As1 Ba1 P1 Zn2 (space group P3m1) was studied in DFT (PBEsol) (remark: without LO-TO splitting), where its maximum zone-center phonon frequency (no LO-TO splitting) equals 255 cm⁻¹.
Within r2SCAN meta-GGA, Ba1 Bi1 Fe1 O6 Sr1 (space group F-43m) (4 GPa) (remark: not the ground state) is found to have a calculated bandgap energy of 0.00 eV.
Al1 C1 Ta1 Zr1 (space group P63mc) was studied in DFT-LDA, where its electronic density of states near the Fermi level (within about 0.4 eV) equals 0.320 states/eV per atom.
2H-elemental silver (hcp (A3) input geometry) was studied in SCC-DFTB (tight binding), where its bulk modulus equals 107 GPa. When Ag (fcc, Fm-3m) is measured, the bulk modulus is 100 GPa.